DFT results

tetragonal P42/nmc Hf0.5Zr0.5O2 with Y substituting 6.25% of the cation sites and charge-compensating vacancies on 1.56% of the O sites, cell and ions relaxed to zero stress, single Hf15Zr15Y2O63 SQS cell | r2SCAN+rVV10 | effective coordination number of O 3.4 | mean bond length of O 2.159 Å